## Hf2Mo3Ge4(100) surface (space group P21/c), 12.8 Å film
DFT (PBEsol) results
surface energy γ: 1.81 J m⁻²

## HfVO4 (space group Pmc21)
DFT (PBEsol) results
DOS near E_F (about ±0.4 eV): 0.222 states/eV per atom
spin polarization near the Fermi level: 80.89 %
maximum site-projected spin moment: 0.989 Bohr magnetons